Computed values

Crystal & Case & Theory & Remark & Fermi energy relative to the Ge VBM at which charge states +1 and 0 are equally stable [eV] \\
\hline
Ge DB backed by three Ge atoms near the Ge(001)/GeO₂ interface & 1.5 Å deep in Ge, measured from interface 2 & HISS & one site in one model; one charge is only metastable; the same calculation in HSE06 failed its lab check on Si and SiC & -0.43 \\